Computed values

When the neutral point defect Cu_Co (4-fold site) in Y2CuCo3Ge4 [P-4m2, #115] (30-atom cell) is calculated with PBEsol+DMFT, the maximum long-time d-shell magnetic moment in the paramagnetic phase is 0.497 μB and the largest instantaneous d-shell magnetic moment is 1.468 μB.

When the (001) surface of RhPt8Al2 [C2/m, #12] (17.7 Å film) is calculated with HSE06, the calculated energy gap is 0.0 eV.

When the neutral point defect v_Cu (site 2 of 3) in Ag4Cu3 [I4mm, #107] (35-atom cell) is calculated with PBEsol, the N(E) within ~0.4 eV of EF is 0.284 states/eV per atom.

We ran HSE12s on the (100) surface of NaCoNi2O6 [C2/m, #12] (9.3 Å film) (remark: doubtful: it includes the strain energy of another functional's geometry) and found that its surface energy per unit area is 1.8 J/m².

We ran r2SCAN+rVV10 on CoRuPt2Ni3 [Imm2, #44] (remark: doubtful: it includes the strain energy of another functional's geometry) and found that its energy relative to the composition-weighted average of CoPt3Ni3 and CoRu3Ni3 in their Imm2 forms is 13.77 meV per atom.

When In3SeF7 [P3m1] is calculated with LDA, the B0 is 21 GPa.

When a neutral Sr-on-Ga antisite in Sr3GaO [Pm-3m] (40-atom cell, from the pure elements) is calculated with TM (remark: doubtful: it includes the strain energy of another functional's geometry), the formation energy E_f is 2.3 eV.

We ran MS1 on the (110) surface of Ba2HoTaO6 [Fm-3m] (5.9 Å film) and found that its total magnetic moment per atom is 0.4 μB/atom.

When AgAsO2 [C2, #5] is calculated with PBEsol (remark: doubtful: two programs disagree under PBEsol), the longitudinal sound velocity vl (polycrystalline) is 3.646 km/s.

When a freestanding sheet of ordered SnS1.5Te0.5 is calculated with PBEsol, the VBM depth below vacuum is 5.9 eV.

When the point defect Bi_Mg in BaMgH4 [Cmcm, #63] (1 in 8) is calculated with revTPSS (remark: doubtful: it includes the strain energy of another functional's geometry), the substitution energy E_sub is 4.2 eV.

When the (100) surface of Mg2ZnO3 [Cmc21, #36] (14.7 Å film) is calculated with r2SCAN, the surface energy per unit area is 1.6 J/m².